1. MnVCo6Ga4 (space group C2/m): DFT-LDA (remark: doubtful: it includes the strain energy of another functional's geometry) formation enthalpy -0.3 eV per atom
2. AgGeSiP3 (space group Cm): hybrid DFT (HSE06) formation enthalpy -0.1 eV per atom
3. TaNbNi2 (space group P4/mmm): TPSS formation enthalpy -0.1 eV per atom
4. hexagonal NaTlS2 (space group #187): hybrid DFT (HSE06) formation enthalpy -0.5 eV per atom
5. WVC2 (space group P-6): DFT (r2SCAN) formation enthalpy 0.0 eV per atom
6. trigonal ordered InAs0.5Sb0.5 (space group #156): DFT (PBEsol) formation enthalpy -0.1 eV per atom
7. SrNiAgZn (space group R3m): DFT (PBEsol) formation enthalpy -0.1 eV per atom
8. LaLi2InO4 (space group P-3m1): DFT (PBEsol) formation enthalpy -2.1 eV per atom
9. monoclinic K2ThSnSe4 (space group #10): PET-MAD-S 1.6+D3(BJ) (machine-learned potential) formation enthalpy -1.5 eV per atom
10. tetragonal Ti2WNi (space group #123): r2SCAN+rVV10 formation enthalpy -0.2 eV per atom
11. ZnTiGa2 (space group P4/mmm): DFT (PBEsol) formation enthalpy -0.4 eV per atom
12. tetragonal potassium metagallate (space group #122): r2SCAN+D3(BJ) (remark: doubtful: it includes the strain energy of another functional's geometry) formation enthalpy -2.0 eV per atom
13. trigonal ordered PtS1.25Te0.75 (space group #156): hybrid DFT (HSE06) (remark: doubtful: it includes the strain energy of another functional's geometry) formation enthalpy -0.4 eV per atom
14. monoclinic CsBe2Cl5 (space group #5): optPBE-vdW formation enthalpy -1.9 eV per atom
15. rhombohedral KLi2Cu3P2 (space group #166): hybrid DFT (HSE06) formation enthalpy -0.4 eV per atom
16. trigonal Ca3Zn5S5Se3 (space group #156): LAK (remark: doubtful: it includes the strain energy of another functional's geometry) formation enthalpy -1.4 eV per atom
17. monoclinic Pd3PtSn4 (space group #6): r2SCAN+SOC (remark: doubtful: it includes the strain energy of another functional's geometry) formation enthalpy -0.5 eV per atom
18. rhombohedral lanthanum(III) selenide (space group #167): AM05 formation enthalpy -1.9 eV per atom [expt.: La2Se3 (I-43d): formation enthalpy = -223 kcal/mol (298 K)]
19. monoclinic NbNiPt (space group #15): DFT (PBEsol) formation enthalpy -0.5 eV per atom
20. CaZr2Ir2 (space group I4/mmm): rev-vdW-DF2 formation enthalpy -0.7 eV per atom
21. cubic ordered Sr0.75Ca0.25O (space group #215): MACE-MPA-0 (machine-learned potential) formation enthalpy -2.8 eV per atom
22. monoclinic BeCdZn2Se4 (space group #8): DFT (PBEsol) formation enthalpy -0.6 eV per atom
23. Ca2NbO3 (space group C2/m): DFT (r2SCAN) formation enthalpy -2.6 eV per atom
24. monoclinic SrSnHgO2Cl2 (space group #8): mBEEF formation enthalpy -1.7 eV per atom
25. rhombohedral LaScSbTe (space group #160): rev-vdW-DF2 formation enthalpy -1.3 eV per atom
26. CrFePt2 (space group I-4m2): TM formation enthalpy -0.2 eV per atom
27. Ca2MgS3 (space group P-3m1): DFT (r2SCAN) formation enthalpy -2.2 eV per atom
28. trigonal LaIrPoO6 (space group #149): DFT (r2SCAN) formation enthalpy -1.7 eV per atom
29. rhombohedral Ba2PtGa (space group #160): SevenNet-l3i5 (machine-learned potential) formation enthalpy -0.8 eV per atom
30. tetragonal IrPdNi2Ge2 (space group #99): hybrid DFT (HSE06) formation enthalpy -0.4 eV per atom
31. rhombohedral potassium bismuth sulfide (space group #160): DFT (r2SCAN) formation enthalpy -0.9 eV per atom
32. rhombohedral MnCuF6 (space group #148): RPA@r2SCAN (remark: not the ground state) formation enthalpy -2.1 eV per atom